C9H12N4S2 (Fdd2) | r2SCAN + spin-orbit coupling | spin splitting of the valence band 0.00 meV | conduction-band spin splitting 0.00 meV
CrPdSe4 (C2/m) | HSE06 | theoretical E_g 0.0 eV
CuCoZr2 (Fm-3m) | r2SCAN | Zr atomic magnetic moment μ(Zr) -0.29 μ_B | Co atomic magnetic moment μ(Co) 1.57 μ_B | Cu atomic magnetic moment μ(Cu) -0.08 μ_B
In4Pt2Sr (Pnma) | r2SCAN | ρλ along the worst axis 46.1 ×10⁻¹⁶ Ω m²